DFT results

SnPtS4 in P2/m, biaxially strained by +2% in the (100) plane, cell otherwise fixed; PBE+D3(BJ); mean distance to the nearest neighbour: 2.444 Å; shortest distance from Sn to its first shell of neighbours: 2.584 Å; longest distance from Sn to its first shell of neighbours: 2.604 Å
ZnSnN2 in R3m, at the lattice parameters of ZnGeN2; PBEsol; mean distance to the nearest neighbour: 1.930 Å; mean distance from the Sn site to its 4 nearest neighbours: 2.001 Å